Crystal, Space group, Method, Remark, Energy of formation [eV/atom], experiment
HfZrN2, P4/mmm, PET-MAD-S 1.6 (machine-learned potential), -, -1.94, -
claudetite (As2O3), -, r2SCAN+rVV10, doubtful: it includes the strain energy of another functional's geometry, -1.29, "formation enthalpy = -654.8 kJ/mol (monoclinic (claudetite), 298 K)"
ordered Ba0.5Sr0.5TaNO2, No. 121, MACE-MPA-0 (machine-learned potential), -, -2.44, -
rock-salt ScS, No. 225, BLYP, -, -1.95, "formation enthalpy = -413 kJ/mol (NaCl type, 298 K)"